| crystal | symmetry | case | functional | remark | adsorption energy per F atom (against ½ F2, negative if bound, without zero-point energy) [eV] |
|---|---|---|---|---|---|
| AlPt | P2_13, #198 | freestanding (100) thin film (t = 1.22 nm), film of 10 atomic layers, two mixed Al/Pt surfaces cut 0.92 Å above the underlying Al/Pt layer, top surface covered with an ordered fluorine adlayer of 4.2 atoms nm⁻² | r²SCAN | not checked against measurements | -4.11 |